With harmonic transition-state theory on rev-vdW-DF2, we obtain for the surface step CH3CC* + O* → CH2CC* + OH* on the (0001) face of ruthenium (remark: this method missed its lab check on barriers) a 200 °C forward rate constant per site at unit coverages, log10(k/s⁻¹) of -2.5, a 300 °C forward rate constant per site at unit coverages, log10(k/s⁻¹) of 0.1, a 400 °C forward rate constant per site at unit coverages, log10(k/s⁻¹) of 1.9 and a log10 of the reverse rate coefficient in s⁻¹ per surface site at 300 °C, for unit coverages of the reacting species of 7.2.
With harmonic transition-state theory on rev-vdW-DF2, we obtain for the reaction acac* → CH3C(CH)O* + CH3CO* on Mo(110) (acac: acetylacetonate) (remark: this method missed its lab check on barriers) a log10 of the forward rate coefficient in s⁻¹ at 200 °C of 8.3, a log10 of the forward rate coefficient in s⁻¹ at 300 °C of 9.2, a log10 of the forward rate coefficient in s⁻¹ at 400 °C of 9.8 and a log10 of the reverse rate coefficient in s⁻¹ per surface site at 300 °C, for unit coverages of the reacting species of 4.1.
With harmonic transition-state theory on r²SCAN+rVV10//rev-vdW-DF2, we obtain for BO* dissociation to B* and O* on the Ir(211) surface (remark: the same calculation in rev-vdW-DF2 missed its lab check on barriers; the barrier may be too low, as DFT didn't follow the whole path) a log10 of the forward rate coefficient in s⁻¹ at 200 °C of -3.7, a log10 of the forward rate coefficient in s⁻¹ at 300 °C of -0.8, a log10 of the forward rate coefficient in s⁻¹ at 400 °C of 1.1 and a log10 of the reverse rate coefficient in s⁻¹ per surface site at 300 °C, for unit coverages of the reacting species of 0.3.
With harmonic transition-state theory on RPBE//rev-vdW-DF2, we obtain for the reaction RhCp(CO)2* → RhCp(CO)* + CO* on Rh(111) precovered with 5.1 O per nm² (surface cell area 1.57 nm²) (remark: the saddle has no imaginary mode on a rigid slab; may be too fast, as any rise to the separated fragments isn't counted) a log10 of the forward rate coefficient in s⁻¹ at 200 °C of 12.2, a log10 of the forward rate coefficient in s⁻¹ at 300 °C of 12.3, a log10 of the forward rate coefficient in s⁻¹ at 400 °C of 12.4 and a log₁₀ of the reaction probability per gas-surface collision at 300 °C, without blocking by the layer of -0.4.